stannite Cu2ZnGeTe4, +1% isotropic strain within the (001) plane by DFT (PBEsol) => volume per atom 26.8 Å³ per atom
MgAl4GeN6 (Cm, no. 8) by PET-OMAD-S (machine-learned potential) => volume per atom 10.9 Å³ per atom
CaZn3Cr4O12 (Im-3, no. 204) by PBE+U => volume per atom 10.2 Å³ per atom
In2GaAlS6 (P-6m2, no. 187) by DFT (PBE) => volume per atom 21.4 Å³ per atom
Co7Cu3 (Amm2) by MEAM (force field) => volume per atom 11.4 Å³ per atom
Cs4CuNiF8 (P4/mmm) by PBE+U => volume per atom 19.6 Å³ per atom
Ru5Ni (P-6m2, no. 187) by DFT (PBEsol) => volume per atom 12.9 Å³ per atom
RbMgF3 (rubidium magnesium fluoride) (Pm-3m, no. 221) by DFT-LDA => volume per atom 12.6 Å³ per atom